DFT results

Compound  Space group  System  Theory  Remark  Result
FeMn2Ni  P4/mmm  -  DFT (PBE)  -  density of states within about 0.2 eV of the Fermi level 1.444 states/eV per atom; mean Fermi velocity 2.535 10⁵ m/s
MoTiSnTe6  Cm  -  revTPSS  -  density of states within about 0.2 eV of the Fermi level 0.495 states/eV per atom
In2Mg2O5  P63/mmc  biaxially strained by -1% in the (11-20) plane  PET-MAD-S 1.6 (machine-learned potential)  -  energy relative to the unstrained cell 1.378 meV/atom; mean in-plane stress, positive in tension -1.700 GPa
Sc2AlN3  Immm  -  DFT (PBE)  without LO-TO splitting  highest zone-center phonon frequency 611 cm⁻¹
ordered GeZr0.5Ti0.5O3  P4/mmm  -  DFT (r2SCAN)  -  volume 12.8 Å³ per atom
GeSi2O6  C222  -  DFT-LDA  -  lattice constant a 5.130 Å; lattice constant b 9.002 Å; lattice constant c 5.663 Å; density 2.855 g/cm³; mean distance to the nearest neighbour 1.628 Å
GaAgSeTe  Cc  biaxially strained by -1.2% in the (001) plane  DFT (PBE)  -  calculated band gap 0.34 eV
ScBN2  I41/amd  under an applied pressure of 5 GPa  DFT (r2SCAN)  -  volume 9.8 Å³ per atom
ordered Hg0.5Mg0.5Se0.5Te0.5  P4/mmm  -  DFT (r2SCAN)  doubtful: it includes the strain energy of another functional's geometry  formation energy -0.59 eV per atom
Fe2ZnSe4  Fd-3m  -  PET-OMat-S (machine-learned potential)  not the ground state  shear modulus (Hill average) 28.78 GPa; Young's modulus (Hill average) 75.33 GPa; Poisson's ratio (Hill average) 0.309; longitudinal speed of sound in a polycrystal 4.128 km/s; transverse speed of sound in a polycrystal 2.171 km/s; elastic Debye temperature 270.1 K
ordered TaWSe3.5Te0.5  P1  ε_[001] = +2.4%, uniaxial  PBE+D3(BJ)  doubtful: it relaxed to a cell whose proportions differ from the given one's by over 8%  density of states within about 0.4 eV of the Fermi level 0.491 states/eV per atom; energy relative to the unstrained cell 4.910 meV/atom; uniaxial stress, positive in tension 3.293 GPa
Ba2PCl  R-3m  +4.5% uniaxial strain along [1-100], other dimensions held  DFT-LDA  without LO-TO splitting  highest zone-center phonon frequency 214 cm⁻¹
PbAlAu2Li4  R3m  -  PET-OMAD-S (machine-learned potential)  -  volume 16.3 Å³ per atom
ordered GeS0.25Se0.75  P4/mmm  -  DFT (PBEsol)  -  density 5.568 g/cm³; mean distance to the nearest neighbour 2.718 Å; lattice constant a 3.895 Å; lattice constant c 11.00 Å; mean distance from the Ge site to its 6 nearest neighbours 2.753 Å
tetragonal lead(II) titanate  P4mm  -  DFT (PBE)  -  calculated smallest direct gap 2.233 eV
CoNiB2  Pmn21  -  PET-OMat-S (machine-learned potential)  -  volume 7.9 Å³ per atom